DFT (r2SCAN) gives orthorhombic nickel antimonide sulfide in Pmn21, No. 31 an average spin moment per Ni atom including induced moments of 0.47 μ_B.

DFT (r2SCAN) predicts that rhombohedral B2F8LiTl in R-3, No. 148 has a shortest B–F distance of 1.40 Å, a shortest Li–F distance of 2.03 Å and a shortest Tl–F distance of 2.89 Å.

DFT (r2SCAN) gives Sc2ZrTiN4 in P2/m an interband contribution to ε_2 at 0.5 eV of 9.1, an interband contribution to ε_2 at 0.75 eV of 3.4, an interband contribution to ε_2 at 1 eV of 4.8, an interband contribution to ε_2 at 1.25 eV of 4.3, an interband contribution to ε_2 at 1.5 eV of 3.0 and an interband contribution to ε_2 at 2 eV of 1.8.

r²SCAN+rVV10 predicts that KNaAsSe3 in Cmcm has a number of electrons in occupied 3p states per K atom of 6.0, a centre of gravity of the occupied K 3p states with respect to the Fermi energy of -13.68 eV, a number of electrons in occupied 4s states per As atom of 1.6, a centre of gravity of the occupied As 4s states with respect to the Fermi energy of -11.79 eV, a number of electrons in occupied 4p states per As atom of 2.9 and a number of electrons in occupied 4p states per Se atom of 4.7.

r²SCAN+rVV10 shifted to the HSE06 gap predicts that monoclinic Br3Nd2 in C2/m, No. 12 has an index of refraction at 54° to the a-axis for a wavelength of 589 nm of 2.30, a refractive index at 27° from [001] at a wavelength of 589 nm of 2.53 and a real part of the refractive index for E ∥ b at 589 nm of 3.76.

DFT (r2SCAN) gives V2AsN in P63/mmc a maximum sphere-projected spin moment of 1.03 μ_B.

r²SCAN shifted to the HSE06 gap+SOC gives PaO2Br in Cmcm an energy at which direct absorption first reaches 1 per micrometre of 3.64 eV, a calculated energy difference ΔE (absorption onset minus band gap) of 0.17 eV, an energy at which direct absorption first reaches 10 per micrometre of 3.85 eV, a direct absorption coefficient at 589 nm of 0.00 per μm and a theoretical maximum power conversion efficiency of a 0.5 μm thick solar cell from direct absorption of 0.7 %.

r²SCAN+rVV10 gives monoclinic Ag2In2S3Te in C2, No. 5 a hole effective mass at 21° from the normal to the bc plane of 0.40 m_0, a hole effective mass along [010] of 0.96 m_0 and a hole eff. mass (21° from c) of 1.1 m_0.

DFT (r2SCAN) gives monoclinic InPd3Ti in C2/c, No. 15 a shear elastic modulus of 48.7 GPa, a Young's modulus E of 133 GPa, a ν of 0.36, a ρ of 10 g/cm^3, a bulk modulus under hydrostatic loading of 162 GPa and a universal elastic anisotropy index of 1.9.

DFT (r2SCAN) gives monoclinic B6F2Li2O9 in Cc, No. 9 a stiffness matrix element C11 of 68.4 GPa, a stiffness matrix element C12 of 54.7 GPa, a stiffness matrix element C13 of 25.7 GPa, a stiffness matrix element C22 of 78.9 GPa, a stiffness matrix element C23 of 20.1 GPa and a stiffness matrix element C33 of 80.8 GPa.

DFT (r2SCAN) gives tetragonal Ca2Ge3MnNi4 in P-4m2, No. 115 a Fermi-level DOS projected onto Ca 3d orbitals (per eV per Ca atom) of 0.30, a Fermi-level DOS projected onto Mn 3d orbitals (per eV per Mn atom) of 0.23, a Fermi-level DOS projected onto Ni 3d orbitals (per eV per Ni atom) of 0.54, a Fermi-level DOS projected onto Ge 4s orbitals (per eV per Ge atom) of 0.032 and a Fermi-level DOS projected onto Ge 4p orbitals (per eV per Ge atom) of 0.49.

DFT (r2SCAN) predicts that hexagonal Ga3IrSi2Y3 in P-62m, No. 189 has a number of electrons in occupied 4p states per Ga atom of 2.2, a centre of gravity of the occupied Ga 4p states with respect to the Fermi energy of -3.87 eV, a number of electrons in occupied 3p states per Si atom of 3.0 and a centre of gravity of the occupied Si 3p states with respect to the Fermi energy of -3.09 eV.

DFT (r2SCAN) predicts that monoclinic FeLa2Si2 in C2/m, No. 12 has a Drude plasma frequency of 1.20 eV, an RMS Fermi velocity of 1.60 ×10⁵ m/s, a ρ·λ of 60.7 ×10⁻¹⁶ Ω m², a minimum unscreened plasma frequency of 1.02 eV, a maximum plasma energy ħω_p of 1.39 eV and a ρλ along the most favorable axis of 45.8 ×10⁻¹⁶ Ω m².

DFT (r2SCAN) gives rhombohedral Ir3MgO24S6 in R3, No. 146 a DOS at the Fermi level of 0.26 per eV per atom.

DFT (r2SCAN) gives triclinic Ni7PtSi8 in P-1, No. 2 a Bader partial charge averaged over Ni sites of -0.45 e, a Bader partial charge averaged over Pt sites of -1.63 e and a Bader partial charge averaged over Si sites of 0.60 e.

DFT (r2SCAN) gives tetragonal Co4IrTi5 in P4/mmm, No. 123 a worst-axis resistivity scaling figure of merit ρ_0 × λ of 51.2 ×10⁻¹⁶ Ω m².

hybrid DFT (HSE06) gives monoclinic F7Li2Tc in C2/c, No. 15 a calculated direct band gap of 3.82 eV.

DFT (r2SCAN) gives monoclinic Al2AuRh in Cm, No. 8 a total DOS at the Fermi energy calculated with SOC of 0.29 per eV per atom.

r²SCAN+rVV10 predicts that CsK2HgCl5 in Immm has an effective mass of holes in the a direction of 0.45 m_0 and a hole effective mass along [010] of 2.8 m_0.

DFT (r2SCAN) predicts that monoclinic Ga2PdPt2 in C2/m, No. 12 has a hyperbolic window width of 0.00 eV and an average imaginary part of the interband relative permittivity (800–2500 nm) of 29.

DFT (r2SCAN) predicts that orthorhombic AgOSY in Pcca, No. 54 has a VB1–VB2 splitting of 0.01 eV.

hybrid DFT (HSE06) gives orthorhombic CuFrTe3U in Cmcm, No. 63 a calculated E_g of 1.59 eV.

DFT (r2SCAN) predicts that tetragonal OPuSn in P4/nmm, No. 129 has a magnetic moment of 1.64 μB per atom.

DFT (r2SCAN) gives rhombohedral BiCZr6 in R-3, No. 148 an optical reflectivity R at 450 nm of 51 %, an optical reflectivity R at 550 nm of 52 %, an optical reflectivity R at 633 nm of 51 % and an optical reflectivity R at 650 nm of 52 %.

r²SCAN+rVV10 gives hexagonal AsFrSn in P63mc, No. 186 a number of electrons in occupied 4p states per As atom of 3.8 and an arsenic 4p band centre (filled states only, valence band top at zero) of -2.70 eV.

DFT (r2SCAN) gives LiAc3Ti2O9 in P-3m1 a formation energy from the elements of -3.52 eV atom⁻¹.

DFT (r2SCAN) gives trigonal Cu2Mg3Rh in P-3m1, No. 164 a V_zz(Rh) of -2.07 ×10²¹ V/m², an EFG asymmetry parameter η at the Rh site of 0.00, a V_zz(Cu) of 0.43 ×10²¹ V/m², an EFG asymmetry parameter η at the Cu site of 0.00, an abs(C_Q) for Cu of 2.30 MHz and a highest nuclear quadrupole resonance frequency of copper of 1.15 MHz.

DFT (r2SCAN) gives tetragonal Al5Rh4Zr in P4/mmm, No. 123 a worst-axis resistivity scaling figure of merit ρ_0 × λ of 29.8 ×10⁻¹⁶ Ω m².

DFT (r2SCAN) predicts that triclinic Ag5Au4Zn in P-1, No. 2 has a V/N of 17.0 A^3/atom.

r²SCAN+rVV10 gives orthorhombic AsBiCs2Li4 in Pmm2, No. 25 a number of electrons in occupied 5p states per Cs atom of 6.0, a cesium 5p band centre (filled states only, valence band top at zero) of -10.01 eV, a number of electrons in occupied 6s states per Bi atom of 1.7, a bismuth 6s band centre (filled states only, valence band top at zero) of -9.82 eV, a number of electrons in occupied 6p states per Bi atom of 4.9 and a bismuth 6p band centre (filled states only, valence band top at zero) of -1.25 eV.

DFT (r2SCAN) predicts that rhombohedral Ag15Ca2Sr2 in R-3m, No. 166 has a d_NN(Ag–Ag) of 2.80 Å, a shortest Ca–Ag distance of 2.95 Å and a shortest Sr–Ag distance of 3.35 Å.

DFT (r2SCAN) predicts that trigonal O9Ra3Sc2U in P-3m1, No. 164 has a V_zz(Sc) of 0.54 ×10²¹ V/m², an EFG asymmetry parameter η at the Sc site of 0.00, an abs(C_Q) for Sc of 2.88 MHz, a highest nuclear quadrupole resonance frequency of scandium of 0.618 MHz, a V_zz(U) of -0.21 ×10²¹ V/m² and an EFG asymmetry parameter η at the U site of 0.00.